| Crystal | Space group | Case | Theory | Result |
|---|---|---|---|---|
| SnSi6C | P-42m | +1.2% biaxial strain in the (001) plane | BLYP | energy relative to the unstrained cell 2.517 meV/atom; mean in-plane stress, positive in tension 1.740 GPa |
| Cu3Au-type MnNi₃ | - | +2% strain along the [110] axis, no transverse cell relaxation | PET-OMat-S (machine-learned potential) | energy relative to the unstrained cell 4.247 meV/atom; uniaxial stress, positive in tension 5.845 GPa |
| Al₃PtTiW | No. 38 | under uniaxial strain of -2% in the [010] direction | PET-MAD-S 1.6 (machine-learned potential) | energy relative to the unstrained cell 2.049 meV/atom; uniaxial stress, positive in tension -2.178 GPa |
| tungstenite (S₂W) | No. 194 | applied [112̄0]–[0001] shear of +3.38% | LDA | energy relative to the unstrained cell 1.239 meV/atom; shear stress 0.666 GPa |
| As₄NbTa | No. 8 | under uniaxial strain of +1.5% in the [001] direction | MACE-MPA-0 (machine-learned potential) | energy relative to the unstrained cell 2.323 meV/atom; uniaxial stress, positive in tension 2.757 GPa |
| Al₄As₂PSb | No. 111 | under uniaxial strain of -1.2% in the [110] direction | r²SCAN | energy relative to the unstrained cell 1.221 meV/atom; uniaxial stress, positive in tension -1.375 GPa |
| InNb₅ | No. 123 | +2.4% (001) biaxial strain | PET-OMat-S (machine-learned potential) | energy relative to the unstrained cell 13.66 meV/atom; mean in-plane stress, positive in tension 4.646 GPa |
| GaAlP2 | P3m1 | +3% uniaxial strain along [11-20] | MACE-MPA-0 (machine-learned potential) | energy relative to the unstrained cell 6.399 meV/atom; uniaxial stress, positive in tension 3.223 GPa |
| TiPtNiZn | I-4m2 | -2.25% uniaxial strain along [100] | SevenNet-0 (machine-learned potential) | energy relative to the unstrained cell 1.271 meV/atom; uniaxial stress, positive in tension -1.294 GPa |
| Hf₂PtS₆ | No. 164 | under uniaxial strain of -2% in the [112̄0] direction | r2SCAN+D3(BJ) | energy relative to the unstrained cell 4.234 meV/atom; uniaxial stress, positive in tension -3.235 GPa |
| Mg₃O₄Zn | No. 166 | under uniaxial strain of -0.8% in the [11̄00] direction | r²SCAN | energy relative to the unstrained cell 0.619 meV/atom; uniaxial stress, positive in tension -2.460 GPa |
| Al₃AsNP | No. 44 | under uniaxial strain of -0.5% in the [010] direction | PET-OMat-S (machine-learned potential) | energy relative to the unstrained cell 0.210 meV/atom; uniaxial stress, positive in tension -0.766 GPa |